Simulation summary

When the reaction Ru(C2H5)Cp(CO)2* → Ru(C2H5)(CO)2* + (Cp)* on Ru(0001) precovered with 7.5 NH per nm² (supercell area of 1.59 nm²) is calculated with harmonic transition-state theory on r2SCAN+rVV10//rev-vdW-DF2 (remark: the same calculation in rev-vdW-DF2 missed its lab check on clean surfaces' barriers; may be too fast, as any rise to the separated fragments isn't counted), the 200 °C forward rate constant, log10(k/s⁻¹) is -5.5, the 300 °C forward rate constant, log10(k/s⁻¹) is -1.9, the 400 °C forward rate constant, log10(k/s⁻¹) is 0.6 and the base-10 logarithm of the reaction probability per incident gas molecule at 300 °C, if not blocked by the layer is -0.3. We ran harmonic transition-state theory on rev-vdW-DF2 on the elementary step HCO* → CH* + O* on O-covered Mo(110) with 10.7 preadsorbed O atoms per nm² (supercell area of 1.12 nm²) (remark: this method missed its lab check on clean surfaces' barriers; the layer has a lower arrangement that the search missed; the barrier may be far too high, as the path may not begin at the reactant's lowest pose) and found that its 200 °C forward rate constant, log10(k/s⁻¹) is -0.3, its 300 °C forward rate constant, log10(k/s⁻¹) is 2.0, its 400 °C forward rate constant, log10(k/s⁻¹) is 3.6 and its log10 of the backward rate constant in site⁻¹ s⁻¹ at 300 °C and unit coverages is -10.1.